DFT results

Crystal, Symmetry, System, Functional, Ionization energy [eV]
Hf3Ni3Sb4, I-43d, "(110) surface, no spin", r2SCAN+rVV10, 4.71
Tl2Mn3F8 (thallium manganese fluoride), #65, (100) slab, r2SCAN+U, 5.30
TlO(OH), #31, (010) slab, r²SCAN, 6.02
Gd2O2Te (gadolinium oxytelluride), #139, (001) slab, r²SCAN, 6.18
BiInS2 (bismuth indium sulfide), #11, (11-1) slab, r²SCAN, 5.11
CaSiF6 (calcium fluosilicate), #148, (01-12) slab, r2SCAN+rVV10, 9.51
Rb4BaI6 (rubidium barium iodide), #167, (11-20) slab, r2SCAN+rVV10, 5.81
orthorhombic perovskite lanthanum indium oxide, -, (121) slab, r2SCAN+rVV10, 6.05